First-principles data

Calculations on an orthorhombic Sc2Se3(001)/tetragonal Cu2S(100) stack with r2SCAN+rVV10 with HSE06 band edges yield a VBO (Sc2Se3 − Cu2S) of -0.221 eV and a CBO (Sc2Se3 − Cu2S) of -0.289 eV.
With r2SCAN+rVV10 with HSE06 band edges, we obtain for a monoclinic LaNbO4(110)/orthorhombic RuAs2(001) stack a VBO (LaNbO4 − RuAs2) of -2.52 eV and a CBO (LaNbO4 − RuAs2) of 1.74 eV.
With r2SCAN+rVV10 with HSE06 band edges, we obtain for a monoclinic HfS3(001)/orthorhombic Bi2SiO5(100) stack a VBO (HfS3 − Bi2SiO5) of 1.36 eV and a CBO (HfS3 − Bi2SiO5) of -0.436 eV.
Calculations on a hexagonal BeO(11-20)/orthorhombic Si2N2O(010) stack with r2SCAN+rVV10 with HSE06 band edges yield a VBO (BeO − Si2N2O) of -1.87 eV and a CBO (BeO − Si2N2O) of 1.07 eV.
With r2SCAN+rVV10 with HSE06 band edges, we obtain for I41/a CaWO4(112) on P61 In2Se3(10-10) a VBO (CaWO4 − In2Se3) of -2.71 eV and a CBO (CaWO4 − In2Se3) of 1.01 eV.
Calculations on a monoclinic ZrSe3(001)/rhombohedral Sb2Te3(0001) stack with r2SCAN+rVV10 with HSE06 band edges yield a VBO (ZrSe3 − Sb2Te3) of -0.724 eV and a CBO (ZrSe3 − Sb2Te3) of 0.0108 eV.
Calculations on a trigonal SrMg2As2(0001)/cubic Ge(110) stack, fit 2 with r2SCAN+rVV10 with HSE06 band edges yield a VBO (SrMg2As2 − Ge) of -1.10 eV and a CBO (SrMg2As2 − Ge) of 0.0857 eV.
Calculations on a L-Mg2NF(001)/hexagonal YSF(10-10) stack with r2SCAN+rVV10 with HSE06 band edges yield a VBO (Mg2NF − YSF) of 0.984 eV and a CBO (Mg2NF − YSF) of 1.12 eV.
With r2SCAN+rVV10 with HSE06 band edges, we obtain for F-43m GaSb(110) on P-43m Cu3VSe4(110) a VBO (GaSb − Cu3VSe4) of 0.678 eV and a CBO (GaSb − Cu3VSe4) of -0.404 eV.
Calculations on a K2NiF4-type Ba2ZrS4(001)/B1 HoN(100) stack with r2SCAN+rVV10 with HSE06 band edges (remark: 4f levels left out) yield a VBO (Ba2ZrS4 − HoN) of -1.15 eV and a CBO (Ba2ZrS4 − HoN) of -0.614 eV.
Calculations on a tetragonal CaHCl(001)/monoclinic BiVO4(11-1) stack with r2SCAN+rVV10 with HSE06 band edges yield a VBO (CaHCl − BiVO4) of -0.659 eV and a CBO (CaHCl − BiVO4) of 1.12 eV.
With r2SCAN+rVV10 with HSE06 band edges, we obtain for R-3m RbYS2(10-14) on P63/mmc WSe2(0001) a VBO (RbYS2 − WSe2) of -0.175 eV and a CBO (RbYS2 − WSe2) of 1.63 eV.
Calculations on a cubic AgCl(110)/cubic Ge(110) stack, fit 3 with r2SCAN+rVV10 with HSE06 band edges yield a VBO (AgCl − Ge) of -1.77 eV and a CBO (AgCl − Ge) of -0.0810 eV.
With r2SCAN+rVV10 with HSE06 band edges, we obtain for Pnma Cs2S(100) on I-4 Cu2ZnSnS4(100), fit 2 a VBO (Cs2S − Cu2ZnSnS4) of 0.169 eV and a CBO (Cs2S − Cu2ZnSnS4) of 2.06 eV.
Calculations on a rhombohedral SrZrN2(10-14)/orthorhombic GeS(001) stack with r2SCAN+rVV10 with HSE06 band edges yield a VBO (SrZrN2 − GeS) of -0.853 eV and a CBO (SrZrN2 − GeS) of -1.39 eV.
Calculations on R-3m KPrO2(0001) on P63mc ZnO(10-10) with r2SCAN+rVV10 with HSE06 band edges (remark: 4f levels left out) yield a VBO (KPrO2 − ZnO) of 1.85 eV and a CBO (KPrO2 − ZnO) of 4.35 eV.